At the RPBE//rev-vdW-DF2 level, the reaction CNH* → NH* + C* on Al-terminated Al3Ta(110) shows a forward activation barrier from the adsorbed reactant of 0.90 eV. At the r2SCAN+rVV10 level, an adatom of Na on free-standing monolayer 2H-MoS2 (remark: depends on the cell's size; not checked against measurements) shows a binding energy of the free neutral atom to the sheet (positive if bound) of 1.61 eV. According to r2SCAN+rVV10, monoclinic (P21/c) HfO2 with La on 12.5% of the cation sites and Ta on 12.5% of the cation sites (stress-free, one quasi-random Hf24La4Ta4O64 cell) has a tr(ε^S)/3 (static, relative) of 20.2, a lowest principal static κ at fixed strain of 16.1, a middle eigenvalue of the static dielectric tensor at fixed strain of 21.3 and a highest principal component of the static clamped-strain permittivity of 23.4. At the rev-vdW-DF2 level, adsorbed layer of Cl atoms on Al-terminated Al<sub>3</sub>Ti(110) (A = 1.4 nm²) (remark: not checked against measurements) shows an average formation energy per adsorbate at a coverage of 0.7 nm⁻², relative to gas-phase Cl<sub>2</sub> of -2.28 eV, an average formation energy per adsorbate at a coverage of 2.9 nm⁻², relative to gas-phase Cl<sub>2</sub> of -2.29 eV and an average formation energy per adsorbate at a coverage of 4.3 nm⁻², relative to gas-phase Cl<sub>2</sub> of -2.28 eV. At the RPBE//rev-vdW-DF2 level, the reaction Zr(N(CH3)2)3* → Zr(N(CH3)2)2* + N(CH3)2* on Si-terminated ZrSi2(021) (axes c < a < b) shows a forward activation barrier from the adsorbed reactant of 0.13 eV. According to ωB97M-V/C-PCM//B3LYP-D4, the oxidative attack of HO<sub>2</sub>⁻ on the Si–Si bond of the Si(SiH<sub>3</sub>)<sub>2</sub>(OH)–SiH<sub>3</sub> cluster model of Si in water (3 extra explicit H2O, [etchant] = 1 M, multistep oxidation pathway) (remark: this method missed its lab check; the change with temperature is unreliable) has a base-10 logarithm of the per-bond Eyring rate in s⁻¹ at 80 °C and an etchant concentration of 1 mol L⁻¹ of 8.2. At the r2SCAN+rVV10 level, the 180° domain wall on (21-30) in wurtzite ZnS (an IDB* with a kink every 2½ cells, whose step moves those kinks, at -4% biaxial strain across the polar axis) (remark: not checked against measurements) shows a domain-wall energy of 263.9 mJ/m², an energy barrier for domain-wall motion by one step, per unit area of 121.0 mJ/m², a lattice depinning field of the domain wall moving as a whole, 0 K of 28 MV/cm and a polarization change across the domain wall of 144.7 μC/cm². According to ωB97X-D3(BJ), gaseous O2CH⁻ (singlet, anion of: the neutral radical of the formato ligand) has a r(C–O) of 1.250 Å and a C–H distance of 1.135 Å. At the r2SCAN+rVV10 level, ZrCp(NMe2)3 adsorbed on α-cristobalite SiO2(101) with 4.9 single silanols per nm² (coverage 0.61 per nm², reacted: ZrC11H24N3 (with H from the surface, on O)) (remark: this method missed its lab check; other products may be lower) shows a reactive chemisorption energy, gas-phase reference (negative = exothermic) of -2.36 eV. At the r2SCAN+rVV10 level, perovskite SrZrO3 ((001) film at +1% biaxial strain, space group Pnma) (remark: not checked against measurements) shows an energy of the strained cell relative to the stress-free cell of 12.8 meV per formula unit and an average in-plane stress (tensile positive) of 3.0 GPa. According to r2SCAN+rVV10, Mg and Si co-doped wurtzite Al<sub>0.67</sub>Sc<sub>0.33</sub>N (4.17% and 4.17% of cation sites, respectively) (0 GPa, Al<sub>28</sub>Sc<sub>16</sub>Si<sub>2</sub>Mg<sub>2</sub>N<sub>48</sub> quasirandom supercell, single configuration, one polar domain) has a clamped-ion contribution to the piezoelectric constant e33 of -0.52 C/m2, an internal-relaxation part of the piezoelectric stress coefficient e33 of 2.99 C/m2 and a C33 (clamped-ion) of 364 GPa. According to GGA-PBEsol, Zn and Ti co-doped wurtzite AlN (8.33% and 8.33% of cation sites, respectively) ((0001) epitaxial film, 0% biaxial strain, alloy modeled by one Al<sub>40</sub>Zn<sub>4</sub>Ti<sub>4</sub>N<sub>48</sub> SQS) (remark: the same calculation in r2SCAN+rVV10 missed its lab check) has an in-plane optical dielectric constant (perpendicular to c) of 5.12 and a high-frequency dielectric constant parallel to the c axis of 5.60.